First-principles data

Hf3PtSe8 (space group P-3m1) by rVV10 -> calculated E_gap 0.16 eV
TaRu3Si2 (space group P4/mmm) by HISS -> calculated E_gap 0.00 eV